Simulation summary

Ca3Y3Bi2Se4 (P-3m1), (01-13) surface / r2SCAN+rVV10 / electron work function: 2.78 eV
Zr2Si3 (I-4m2) / r2SCAN / net magnetization: 0.00 Bohr magnetons per atom
AuBiPb₂SrS₅ (Cm, No. 8) / HSE06 / calculated minimum vertical gap between the valence and conduction bands: 1.82 eV
Zr4Nb4Ni (Cmcm), spin-orbit: if heavy / isotropic Eliashberg theory in r2SCAN / Tc (isotropic Migdal–Eliashberg): 9.4 K